Calculated properties

DFT (LDA) gives HgCPN (P21/m, #11) an electron band mass of 0.82 mₑ.

TASK predicts that Sb3InSe2S2Te2 (Cm, #8) has an electron band mass of 0.25 mₑ.

rev-vdW-DF2 gives Mg2In2O5 (R3m, #160) an electron band mass of 0.25 mₑ.

DFT-r2SCAN gives Bi4SeS3Te2 (Pm, #6) an electron band mass of 0.18 mₑ.

r2SCAN+D3(BJ) gives Sn3TeSe5 (R3, #146) an electron band mass of 0.30 mₑ.

DFT-r2SCAN predicts that MgHgZnS3 (Cm, #8) has an electron band mass of 0.20 mₑ.

DFT-HSE06 gives Ga2Al5P4Sb3 (R3m, #160) an electron band mass of 0.17 mₑ.

DFT-HSE06 gives Li3BiS4 (I-42m, #121) an electron band mass of 0.76 mₑ.